First-principles data

Q: What does DFT-r2SCAN give for L12-ordered CrPt3?
A: The mass density is 17.84 g/cm3, the decomposition energy (negative if stable) is -9 meV/atom, the atomization energy per atom is 5.45 eV per atom and the electronic density of states at the Fermi level N(EF) is 1.25 per eV per atom.

Task: estimate the DFT-r2SCAN result for the Zr-Fe-Al compound ZrFe4Al8 (No. 139).
Answer: E_f -0.4 eV per atom